Simulation summary

amorphous InGaZnO4 (cooled at 3 K/ps), O atom (bonded to 2 In and 1 Ga; 2.90 Å from the defect) at an O vacancy holding one H (charge +1; as H on metal; the missing O was bonded to 2 In and 1 Zn; nearest metals Zn at 2.1 Å, In at 2.1 Å, In at 2.1 Å, Ga at 3.0 Å and Zn at 3.5 Å) by LAK on r2SCAN geometries (remark: such values missed their lab check; a learned potential made the glass) → ¹⁷O quadrupole coupling C_Q (eQV_zz/h) 4.64 MHz